Calculated properties

| Compound | Case | Method | Remark | C_Q(¹⁷O) [MHz] |
|---|---|---|---|---|
| glassy InGaZnO4 | O atom (bonded to 1 In, 1 Ga and 1 Zn at 1.79 to 2.14 Å), quenched structure 5, no defects | r2SCAN with semicore states | such values missed their lab check; a learned potential made the glass | 5.50 |